Simulation summary

crystal & theory & remark & 0 K thermochemical threshold energy [eV] \\
\hline
dissociation of an isolated SF$_2$ molecule into SF and F⁻ upon capture of a free electron & B2GP-PLYP-D3(BJ)//ωB97X-D3(BJ) & not checked against measurements & 0.35 \\
Au(PF$_3$)⁺ + Cl + 2e⁻ channel in electron ionization of gaseous AuCl(PF$_3$) & B2GP-PLYP-D3(BJ)//ωB97X-D3(BJ) & not checked against measurements & 11.75 \\